Computed values

Crystal  System  Functional  Remark  Isotropic 75As hyperfine parameter at the most spin-polarized atom in charge state +1 [MHz]
As replacing Ga near the interface of Al2O3 on As-terminated In0.5Ga0.5As(001)  5.4 Å toward the In0.5Ga0.5As interior from interface 2, at the lower, As-terminated (001) face of In0.5Ga0.5As against Al2O3, 4 As neighbour shell  HSE06  one site in one model; this method missed its lab check  358.9